{"formula": "monoclinic ZrO2", "sg": "No. 14", "case": "defect pair of aluminum incorporated on the zirconium sublattice and tantalum incorporated on the zirconium sublattice, in its lowest form at each charge", "xc": "DFT (r2SCAN)", "remark": "the supercell may bias an open shell's anisotropy; not checked against measurements", "dE_f/dε_∥ ((001) biaxial strain, tension positive, charge state -1, E_F = E_VBM) [meV/%]": 231, "slope of defect formation energy vs. tensile strain, uniaxial stress along [100], charge -1, Fermi level at the valence band edge [meV/%]": -5}